First-principles data

## Ta3TiW4 in P4/mmm, no. 123
optB88-vdW results
remark: doubtful: it includes the strain energy of another functional's geometry
E_form: -0.05 eV per atom

## Tl4As3Bi in P-43m
MACE-MPA-0 (machine-learned potential) results
bulk modulus B_0: 31 GPa

## ordered HgSe0.75Te0.25 in R3m, no. 160
hybrid DFT (HSE06) results
volume: 30.9 Å³/atom

## MgCd2Hg2Se5 in R3m, no. 160
DFT (LDA) results
volume: 27.5 Å³/atom